First-principles data

Er substituting for In (4-fold site) in InTe (I4/mcm) (1 in 16) was studied in DFT-PBEsol (remark: doubtful), where its net magnetic moment of the simulation cell (spin only) equals 2.368 μ_B and its highest spin magnetic moment among all atomic sites equals 2.451 μ_B.

Within DFT (r2SCAN), Si$_{\mathrm{O}}$ in GdVO$_4$ (I4$_1$/amd) (dopant: Si, 4.17%) is found to have a net magnetic moment of the simulation cell (spin only) of 44 μ_B and a highest spin magnetic moment among all atomic sites of 6.938 μ_B.

Within r2SCAN+D3(BJ), Co$_{\mathrm{In}}$ (site 2 of 2) in ε-InSe (site fraction 1/16) is found to have a net magnetic moment of the simulation cell (spin only) of 2 μ_B and a highest spin magnetic moment among all atomic sites of 2.158 μ_B.

Cu$_{\mathrm{Ni}}$ in K2NiF4-type Rb$_2$NiF$_4$ (site fraction 1/4) was studied in DFT (r2SCAN), where its net magnetic moment of the simulation cell (spin only) equals 1 μ_B and its highest spin magnetic moment among all atomic sites equals 1.724 μ_B.

Sb$_{\mathrm{C}}$ in trigonal silver fulminate (AgNCO) (site fraction 1/6) was studied in DFT (r2SCAN), where its net magnetic moment of the simulation cell (spin only) equals 1 μ_B and its highest spin magnetic moment among all atomic sites equals 0.323 μ_B.

Within optB88-vdW, Bi$_{\mathrm{Te}}$ (site 1 of 2) in W$_3$S$_4$Te$_2$ (Cm) (site fraction 1/6) (remark: doubtful: the moment doesn't fit the electron count, so bands are partly filled on this k-mesh) is found to have a net magnetic moment of the simulation cell (spin only) of 0.851 μ_B and a highest spin magnetic moment among all atomic sites of 0.162 μ_B.

Within TM, V$_{\mathrm{As}}^{×}$ (8-fold site) in K$_7$TaAs$_4$ (Pmn2$_1$) (calculated in a cell of 24 atoms) is found to have a net magnetic moment of the simulation cell (spin only) of 1 μ_B and a highest spin magnetic moment among all atomic sites of 0.304 μ_B.

Within HISS, vanadium on the indium site in D022 Pd$_3$In (site fraction 1/8) (remark: doubtful) is found to have a net magnetic moment of the simulation cell (spin only) of 2.707 μ_B.

Tl$_{\mathrm{i}}^{×}$ in AgTlRhF$_6$ (P312) (calculated in a cell of 27 atoms) was studied in HSE12, where its net magnetic moment of the simulation cell (spin only) equals 2 μ_B and its highest spin magnetic moment among all atomic sites equals 0.425 μ_B.

Within DFT-PBEsol, As$_{\mathrm{Se}}$ (site 3 of 7) in Mg$_2$Cd$_4$HgSe$_7$ (R3m) (site fraction 1/28) (remark: doubtful: the moment doesn't fit the electron count, so bands are partly filled on this k-mesh) is found to have a net magnetic moment of the simulation cell (spin only) of 0.556 μ_B and a highest spin magnetic moment among all atomic sites of 0.113 μ_B.

In$_{\mathrm{Si}}$ in V$_2$Si$_2$O$_7$ (C2/m) (site fraction 1/6) was studied in GAM, where its net magnetic moment of the simulation cell (spin only) equals 11 μ_B and its highest spin magnetic moment among all atomic sites equals 1.935 μ_B.

Within SOGGA11-X, N$_{\mathrm{Al}}^{×}$ (next to 4 P) in Ga$_2$Al$_2$NP$_3$ (P3m1) (calculated in a cell of 32 atoms) (remark: doubtful) is found to have a net magnetic moment of the simulation cell (spin only) of 0.500 μ_B and a highest spin magnetic moment among all atomic sites of 0.062 μ_B.

Nb$_{\mathrm{W}}$ (next to 6 Te) in ordered WS$_{0.5}$Te$_{1.5}$ (P$\bar{3}$m1) (dopant: Nb, 25%) was studied in LDA+SOC (remark: doubtful), where its net magnetic moment of the simulation cell (spin only) equals 0.449 μ_B and its highest spin magnetic moment among all atomic sites equals 0.038 μ_B.

Within rev-vdW-DF2, H$_{\mathrm{i}}^{×}$ in ordered InSe$_{0.75}$S$_{0.25}$ (P3m1) (calculated in a cell of 32 atoms) (remark: doubtful: the moment doesn't fit the electron count, so bands are partly filled on this k-mesh) is found to have a net magnetic moment of the simulation cell (spin only) of 0.557 μ_B and a highest spin magnetic moment among all atomic sites of 0.050 μ_B.

Within DFT (LDA), Ag$_{\mathrm{Mg}}$ in ordered LiMg$_{0.5}$Cd$_{0.5}$Bi (P$\bar{4}$m2) (site fraction 1/4) (remark: doubtful) is found to have a net magnetic moment of the simulation cell (spin only) of 0.011 μ_B and a highest spin magnetic moment among all atomic sites of 0.002 μ_B.

Within TASK, La$_{\mathrm{Ti}}$ in ilmenite-type NiTiO$_3$ (site fraction 1/8) (remark: not the ground state) is found to have a net magnetic moment of the simulation cell (spin only) of 17 μ_B and a highest spin magnetic moment among all atomic sites of 1.743 μ_B.

V$_{\mathrm{Sb}}^{×}$ in Ca$_2$Sb$_2$O$_7$ (Fd$\bar{3}$m) (calculated in a cell of 44 atoms) was studied in TPSS, where its net magnetic moment of the simulation cell (spin only) equals 5 μ_B and its highest spin magnetic moment among all atomic sites equals 0.443 μ_B.

NbZn$_7$Se$_8$ (P$\bar{4}$m2) (large pair separation) was studied in PBEsol+U (remark: doubtful), where its net magnetic moment of the simulation cell (spin only) equals 5.905 μ_B and its highest spin magnetic moment among all atomic sites equals 1.934 μ_B.

Within DFT (r2SCAN), Bi$_{\mathrm{Fe}}$ in Na$_6$FeS$_4$ (P6$_3$mc) (site fraction 1/4) is found to have a net magnetic moment of the simulation cell (spin only) of 11 μ_B and a highest spin magnetic moment among all atomic sites of 3.239 μ_B.

I substituting for Se in a sheet of VSe2 (1 in 24) was studied in DFT-PBEsol (remark: doubtful: the moment doesn't fit the electron count, so bands are partly filled on this k-mesh), where its net magnetic moment of the simulation cell (spin only) equals 10.75 μ_B and its highest spin magnetic moment among all atomic sites equals 0.835 μ_B.

P$_{\mathrm{Te}}$ in Rb$_4$HfTe$_4$ (I$\bar{4}$2m) (site fraction 1/16) was studied in DFT (r2SCAN), where its net magnetic moment of the simulation cell (spin only) equals 1 μ_B and its highest spin magnetic moment among all atomic sites equals 0.426 μ_B.

Within DFT (r2SCAN), V$_{\mathrm{H}}^{×}$ (site 1 of 2) in K$_4$H$_3$Cl (Cmmm) (calculated in a cell of 48 atoms) is found to have a net magnetic moment of the simulation cell (spin only) of 1 μ_B and a highest spin magnetic moment among all atomic sites of 0.024 μ_B.

Cd substituting for Ag in Ag3NbS4 (P-43m) (1 in 12) was studied in DFT (LDA) (remark: doubtful), where its net magnetic moment of the simulation cell (spin only) equals 0.001 μ_B and its highest spin magnetic moment among all atomic sites equals 0.000 μ_B.

Within hybrid DFT (HSE06), a neutral Al vacancy (site 3 of 3) in InAl3As4 (P3m1) (32-atom cell) (remark: doubtful) is found to have a net magnetic moment of the simulation cell (spin only) of 0.500 μ_B and a highest spin magnetic moment among all atomic sites of 0.063 μ_B.